Computed values

crystal; case; method; remark; result
gaseous MnMe(CO)4; name: tetracarbonyl(methyl)manganese; ωB97X-D3(BJ); -; "distance from the Mn centre to the nearest ligand C atom 1.800 Å; maximum centre-to-ligand Mn–C distance 2.038 Å; smallest carbon–manganese–carbon angle 85 deg; widest C–Mn–C angle 169 deg"
gaseous Mn(MeCp)(CO)2; name: dicarbonyl(methylcyclopentadienyl)manganese; ωB97X-D3(BJ); a ground state's spin is unsure; "distance from the Mn centre to the nearest ligand C atom 1.844 Å; maximum centre-to-ligand Mn–C distance 2.186 Å; C–Mn–C interatomic angle 104 deg; smallest C-Mn-MeCp angle 128 degrees; largest C-Mn-MeCp angle 129 degrees"
gaseous Mn(CO)5⁺; singlet, cation of: pentacarbonylmanganese; ωB97X-D3(BJ); -; "distance from the Mn centre to the nearest ligand C atom 1.857 Å; maximum centre-to-ligand Mn–C distance 1.926 Å; smallest carbon–manganese–carbon angle 90 deg; widest C–Mn–C angle 178 deg"